Simulation summary

GdTlPo2 [R-3m] was studied in r2SCAN+rVV10, where its field gradient Vzz (Gd) equals -0.72 ×10²¹ V/m², its field gradient's asymmetry (Gd) equals 0.17, its quadrupole coupling size (Gd) equals 22.2 MHz, its highest NQR line (Gd) equals 11.2 MHz, its field gradient Vzz (Tl) equals -2.65 ×10²¹ V/m² and its field gradient's asymmetry (Tl) equals 0.01. LaFe12 [I4/mmm, #139] was studied in DFT (r2SCAN), where its field gradient Vzz (La) equals 13.1 ×10²¹ V/m², its field gradient's asymmetry (La) equals 0.00, its quadrupole coupling size (La) equals 65.5 MHz and its highest NQR line (La) equals 14.0 MHz. Within r2SCAN+rVV10, KPbBeBr5 [C2/c, #15] is found to have a field gradient Vzz (Be) of -0.03 ×10²¹ V/m², a field gradient's asymmetry (Be) of 0.56, a quadrupole coupling size (Be) of 0.038 MHz and a highest NQR line (Be) of 0.020 MHz. Within DFT (r2SCAN), Y5RuSn2 [Pnma, #62] is found to have a field gradient Vzz (Ru) of -9.80 ×10²¹ V/m², a field gradient's asymmetry (Ru) of 0.71, a quadrupole coupling size (Ru) of 109 MHz, a highest NQR line (Ru) of 30.3 MHz, a field gradient Vzz (Sn) of 7.44 ×10²¹ V/m² and a field gradient's asymmetry (Sn) of 0.34.